Simulation summary

## CdHg$_{2}$Te$_{3}$ in Imm2, orthorhombic
DFT-PBEsol results
volume: 34.3 Å³ per atom